Calculated properties

| crystal | symmetry | case | theory | result |
|---|---|---|---|---|
| trigonal Fe<sub>2</sub>Tl<sub>3</sub>Cl<sub>9</sub> | P-3m1, trigonal | - | r²SCAN+U+rVV10 | largest local moment 3.96 μ_B; magnetization 0.00 T; magnetic energy difference ΔE = E<sub>other</sub> − E<sub>FM</sub> (lowest-energy other order) -76 meV per magnetic atom |
| YNi2B2C | I4/mmm | - | DFT (r2SCAN) | G 82 GPa; Young's modulus E 215 GPa |
| orthorhombic MnSI | Pmmn, orthorhombic | transition: Curie | r²SCAN linear response, mean field | mean-field Curie temperature from linear-response theory 564 K |
| trigonal PbRb<sub>2</sub>F<sub>6</sub> | P-3m1, trigonal | - | hybrid DFT (HSE06) | calculated direct gap E<sub>g</sub>^dir 5.68 eV |